DFT results

Q: What does HSE06 ΔSCF on r2SCAN+rVV10 geometries give for an I atom (in HIOSb; bonded to Sb; accepting an H bond from O) of the adsorbed product of the step O-SbI2* + H2O → O-SbI(OH)* + HI (earlier: SbI3 binds at O-H and loses I as HI) on α-cristobalite SiO2(101) with 4.9 single silanols per nm² (coverage 0.61 per nm²) (remark: not checked against measurements; the product may have lower forms; less sure, as electrons probably drifted into a level that the hole pulls down)?
A: The I 3d5/2 XPS chemical shift referenced to the I atom bonded to Sb in the free SbI3 molecule is -0.02 eV.

Task: estimate the r2SCAN ΔSCF on r2SCAN+rVV10 geometries result for an I atom (in I2Si; bonded to Si) of reacted SiI4 (split into I2Si (on Co and Si) and 2 × I (on Co and Si)) on clean CoSi2(111) surface with Si–Co–Si trilayer termination (coverage 0.91 per nm²) (remark: not checked against measurements; other products may be lower).
Answer: ΔBE(I 3d5/2) vs. I bonded to Si in SiI4(g) (adsorbate-free surface work function Φ added) -1.48 eV, I 3d5/2 BE shift, initial-state part (adsorbate-free surface WF added, reference: I bonded to Si in gas-phase SiI4) 0.63 eV and I 3d5/2 BE shift due to final-state effects, referenced to I bound to Si in SiI4 vapor (WF of the adsorbate-free surface added to the BE) -2.11 eV